Simulation summary

Q: What does DFT-r2SCAN give for H solute occupying an interstitial site at a Σ75 (3 -4 0)/(2 -11 10) asymmetric boundary in bcc Mo, θ = 52.2° (position 1 in the MLIP stability order of 210 sites (most stable = 1), coverage of 0.67 solute atoms per nm²) (remark: not checked against measurements)?
A: The solute segregation energy with respect to the most stable solute site in bulk Mo (negative for attraction) is -0.93 eV.